* BiMgO2Br [P4mm]: r2SCAN+rVV10 total magnetic moment per atom 0.00 μB per atom
* K2HgSnTe4 [I-42m]: r2SCAN electronic dielectric permittivity ε_el (r2SCAN meta-GGA) 8.24
* UO2Cl2 [C2/m]: PBEsol, harmonic softest optical mode frequency at q = 0 in GGA-PBEsol (negative if unstable) 6 cm-1, GGA-PBEsol frequency of the top Gamma-point phonon excluding the LO shift 980 cm-1, lowest phonon frequency at cell-doubling q-points (PBEsol, negative if imaginary) 1 cm-1, PBEsol minimum phonon frequency ω_min (negative if imaginary, otherwise set to 0) 0 cm-1, ω_max (PBEsol phonons) 992 cm-1, ⟨ω_ph⟩ from PBEsol 254 cm-1
* Ba5SrO2(CO4)2 [Pmc21]: r2SCAN crystallographic density D_x 5.65 g/cc, signed distance to the hull of all other phases (positive above) 69 meV per atom, atomization energy per atom 5.63 eV/atom
* Sr3MnN3H [P63/m]: r2SCAN crystallographic density D_x 4.57 g/cc, signed distance to the hull of all other phases (positive above) -39 meV per atom, atomization energy per atom 4.06 eV/atom, total density of states (TDOS) at E_F 0.37 per eV per atom
* SmNi3Ge2 [P6/mmm]: PBE E_f -0.51 eV/atom
* NaMn3O6 [Cmcm]: r2SCAN E_f -2.05 eV/atom
* Ti4Fe2Ge3 [Amm2]: PBE total magnetic moment per atom 0.00 μB per atom
* NiCr2S2Cl4 [C2/m]: r2SCAN+rVV10 crystallographic density D_x 3.41 g/cc, signed distance to the hull of all other phases (positive above) 63 meV per atom, atomization energy per atom 3.83 eV/atom
* Dy4MoAl7 [F-43m]: r2SCAN (remark: 4f moments left out) total magnetic moment per atom 0.00 μB per atom
* LiCoO2 [C2/m]: HSE06 calculated band gap 1.53 eV
* HgCd2I6 [I-42m]: PBE atomic volume 60.2 A^3/atom
* Mn3Fe2O6 [C2/m], transition: Néel: r2SCAN+U+rVV10 fit to orders, Monte Carlo T_N (fit to magnetic configurations) 381 K
* half-Heusler HfPdSn: HSE06 calculated band gap 0.57 eV
* CuUBr4 [C2/m]: r2SCAN+rVV10 crystallographic density D_x 5.61 g/cc, signed distance to the hull of all other phases (positive above) 136 meV per atom, atomization energy per atom 3.88 eV/atom
* RbLiBeF4 [P63]: G₀W₀@r2SCAN calculated E_g,dir − E_g (G0W0, no excitonic effects) 0.05 eV
* BaNb5O8 [P4/m]: r2SCAN calculated band gap 0.00 eV
* NiPdTe2 [P-3m1]: the RPA on formation and cohesion (on PBEsol's orbitals) E_f (RPA) -0.27 eV/atom
* LaFe2Ge2 [I4/mmm]: r2SCAN E_f -0.44 eV/atom
* Eu2Ga3Ge [P-6m2]: r2SCAN total magnetic moment per atom 0.00 μB per atom
* Ag2IrO2(AsO4) [C2/m]: r2SCAN maximum local moment m_max 0.56 μB, spontaneous magnetization 0.00 T, energetic preference for ferromagnetism over the lowest-lying alternative ordering -32 meV per magnetic atom
* KAu2SbP2 [C2/c]: r2SCAN+rVV10 signed distance to the hull of all other phases (positive above) 42 meV per atom
* half-Heusler LiZnAs [F-43m]: HSE06 calculated minimum direct band gap 1.66 eV, bandgap calculated with spin–orbit coupling (SOC) 1.54 eV; vs experiment: band gap = 1.51 eV
* RuTcI4Cl2 [C2/m]: r2SCAN+rVV10 total magnetic moment per atom 0.00 μB per atom
* TiAg2Au [P4/nmm]: r2SCAN crystallographic density D_x 11.18 g/cc, signed distance to the hull of all other phases (positive above) 49 meV per atom, atomization energy per atom 3.65 eV/atom, total density of states (TDOS) at E_F 0.39 per eV per atom
* Ba2CrRuO6 [Fm-3m]: r2SCAN crystallographic density D_x 6.93 g/cc, signed distance to the hull of all other phases (positive above) 37 meV per atom, atomization energy per atom 5.47 eV/atom
* CaMn2N3 [P3112]: r2SCAN E_f -0.67 eV/atom
* KAgIn2Te4 [I-4]: r2SCAN+rVV10 E_f -0.49 eV/atom
* CaMn2F6 [I4/mmm]: r2SCAN+U total magnetic moment per atom 0.00 μB per atom
* orthorhombic perovskite SmRhO3: PBE crystallographic density D_x 8.25 g/cc, signed distance to the hull of all other phases (positive above) -24 meV per atom
* K2P4S11 [C2]: r2SCAN+rVV10 E_f -0.55 eV/atom
* KAgPtO2 [Cmcm]: HSE06 calculated minimum direct band gap 2.46 eV, crystallographic density D_x 7.43 g/cc